DFT results

Crystal	Symmetry	System	Method	Remark	Result
Al3Ga5C6	Pm	-	r²SCAN	-	reflectance at 589 nm 28.61 %; refractive index at 589 nm 3.300; extinction coefficient at 589 nm 0.045; refractive index at 193 nm 2.451; extinction coefficient at 193 nm 1.987
BiCu2O3	P2_1/c	-	r²SCAN	-	energy of formation -0.83 eV per atom
Ca2CrNbO6	P21/c	-	HSE	not the ground state	calculated band gap 3.52 eV
Zn2NbTi	P4/mmm	neutral nitrogen interstitial, 32-atom host supercell	GGA-PBEsol	-	density of states within about 0.4 eV of the Fermi level 0.646 states/eV per atom
BiSc2SbO8	Cmmm	-	LAK	-	calculated smallest direct gap 1.190 eV
Ga6S6Te2Se	C2/m	-	LDA	doubtful: it includes the strain energy of another functional's geometry	energy of mixing from Ga2S2Te and Ga2S2Se in the R-3m structure 9.448 meV/atom
Ga2Ti6C	P-62m	neutral hydrogen interstitial, 27-atom cell, chemical potentials of the pure elements	GGA-PBEsol	-	defect formation energy -0.81 eV
FeHfP	Pnma	sulfur-for-phosphorus substitution, 1 of 8 replaced	optB86b-vdW	-	density of states within about 0.4 eV of the Fermi level 0.666 states/eV per atom
Mo2WTaN4	C2	neutral nitrogen-site vacancy (next to 3 Mo, 1 Ta and 2 W), 24-atom cell, chemical potentials of the pure elements	r²SCAN+SOC	doubtful: it includes the strain energy of another functional's geometry	defect formation energy 0.89 eV
In3Al2PAs4	Imm2	-	SevenNet-0 (machine-learned potential)	-	lowest optical phonon at the zone centre (negative if imaginary) 41.13 cm⁻¹
NbLaCa2O6	Pc	chlorine-for-oxygen substitution (site 6 of 6), 1 of 24 replaced	r²SCAN	-	net spin moment of the cell 1 μB; largest spin moment on one atom 0.454 μB
Al7Ta6	R-3m	-	r²SCAN	-	density of states within about 0.4 eV of the Fermi level 0.566 states/eV per atom
Ti3Pd4	I4/mmm	-	MEAM (force field)	without LO-TO splitting	top optical phonon 265 cm⁻¹
Hf2CaSrSb4	P2/m	-	PET-OMat-S (machine-learned potential)	-	energy of mixing from CaHfSb2 and SrHfSb2 in the R-3m structure 5.699 meV/atom
NiIr3	P4/mmm	platinum-for-nickel substitution, 1 of 8 replaced	HSE	-	substitution energy 0.27 eV
Pt5W	Cmmm	neutral tungsten-site vacancy, Pt-rich limit, 36-atom supercell	r²SCAN	-	defect formation energy -0.19 eV
Ca3Ga2P4	C2/c	-	r²SCAN+rVV10	-	calculated widest gap near the Fermi level 1.285 eV; calculated gap between filled and empty levels 1.285 eV
Cu2Y2Mg	P4/mbm	(100) slab, film thickness 7.6 Å	SCAN+rVV10	doubtful: it includes the strain energy of another functional's geometry	surface energy 1.44 J/m²
LuO2	C2/m	(010) slab, film thickness 3.6 Å	HSE	-	surface energy 1.29 J/m²
Ba3SeTe2	P-3m1	-	rev-vdW-DF2	-	hole mass (harmonic mean over directions) 0.332 m_e
Ti2TaMo3	P4mm	(110) surface, 4.4 Å film	r²SCAN	-	mean distance to the nearest neighbour 2.530 Å; distance between the film's outermost nuclei 2.166 Å; shortest distance between two atoms 2.449 Å
Al3Co	Cmcm	neutral aluminum-site vacancy (13-fold site), 24-atom host supercell	optB88-vdW	-	density of states within about 0.4 eV of the Fermi level 0.412 states/eV per atom
Ti2MoCo6Ni3	R3m	neutral Ni-on-Co antisite (next to 6 Co, 1 Mo, 2 Ni and 3 Ti), 36-atom cell	r²SCAN	-	spin polarisation near the Fermi level -38.96 %; largest spin moment on one atom 0.936 μB
Ti2HfC	Cmmm	(100) slab, film thickness 9.2 Å	r²SCAN	-	density of states within about 0.2 eV of the Fermi level 0.976 states/eV per atom